Calculated properties

| formula | case | method | remark | result |
|---|---|---|---|---|
| a free-standing (011) film of 4 cation layers cut from polar orthorhombic (Pca21) HfO2 | polar axis c, with 1 × (OH⁻ added on the positive face and H⁺ added on the negative face) per 37 Å² cell | r2SCAN+rVV10 | not checked against measurements | mean cation Bader charge in cation layer 1 (counted from the polarization's positive face) 2.61 e; mean cation Bader charge in cation layer 2 (counted from the polarization's positive face) 2.63 e; mean cation Bader charge in cation layer 3 (counted from the polarization's positive face) 2.66 e; mean cation Bader charge in cation layer 4 (counted from the polarization's positive face) 2.59 e |
| unsupported 6-cation-layer (100) slab cleaved from ferroelectric o-Hf0.5Zr0.5O2 (Pca21) | unpassivated surfaces, 2×1 in-plane supercell, polar direction c, Hf and Zr ordered in alternate layers | r2SCAN+rVV10 | not checked against measurements | mean cation Bader charge in cation layer 1 (counted from the polarization's positive face) 2.59 e; mean cation Bader charge in cation layer 2 (counted from the polarization's positive face) 2.66 e; mean cation Bader charge in cation layer 3 (counted from the polarization's positive face) 2.67 e; mean cation Bader charge in cation layer 4 (counted from the polarization's positive face) 2.67 e; mean cation Bader charge in cation layer 5 (counted from the polarization's positive face) 2.66 e; mean cation Bader charge in cation layer 6 (counted from the polarization's positive face) 2.58 e |
| unsupported 2-cation-layer (100) slab cleaved from ferroelectric o-ZrO2 (Pca21) | polar axis ∥ c, uncapped, with in-plane lattice relaxation, areas quoted as cut | r2SCAN+rVV10 | not checked against measurements; the film left that phase as it relaxed, and what it became depends on the search | mean cation Bader charge in cation layer 1 (counted from the surface, mean of both faces) 2.61 e |